First-principles data

Within LAK on r2SCAN geometries, a Zn atom (bonded to 4 O at 1.93 to 2.01 Å) in a-Ga-Zn-O (cation ratio Ga:Zn = 1:5) (defect-free quenched configuration #5) (remark: such values missed their lab check; a learned potential made the glass) is found to have a quadrupole coupling C_Q of ⁶⁷Zn of 19.4 MHz.
A Zn atom (bonded to 4 O; 3.62 Å from the defect) at an O vacancy (charge +2; the missing O was bonded to 4 Zn; nearest metals Zn at 1.7 Å, Zn at 2.4 Å, Zn at 2.7 Å, Zn at 2.9 Å and In at 3.1 Å) in a-In-Zn-O (cation ratio In:Zn = 1:5) was studied in r²SCAN (remark: such values missed their lab check; a learned potential made the glass; includes a lasting rearrangement of the glass), where its quadrupole coupling C_Q of ⁶⁷Zn equals 22.7 MHz and its field-gradient asymmetry η equals 0.45.
Within HSE06 on r2SCAN geometries, a Zn atom (bonded to 4 O; 2.49 Å from the defect) at interstitial H (charge +1; as a hydroxyl; nearest metals Zn at 2.3 Å, Zn at 2.5 Å, Zn at 2.5 Å, Zn at 2.5 Å and In at 2.6 Å) in a-In-Zn-O (cation ratio In:Zn = 1:3) (remark: such values missed their lab check; a learned potential made the glass) is found to have a quadrupole coupling C_Q of ⁶⁷Zn of -16.0 MHz.
Within r²SCAN, a Zn atom (bonded to 3 O; to 4 O without the defect; 2.22 Å from the defect) at an O vacancy holding one H (charge +1; as H on metal; the missing O was bonded to 1 Ga and 2 Zn; nearest metals Ga at 1.7 Å, Zn at 2.0 Å, Zn at 2.2 Å, Zn at 2.9 Å and Zn at 3.8 Å) in a-Ga-Zn-O (cation ratio Ga:Zn = 1:1) (remark: such values missed their lab check; a learned potential made the glass) is found to have a quadrupole coupling C_Q of ⁶⁷Zn of 46.3 MHz and a field-gradient asymmetry η of 0.63.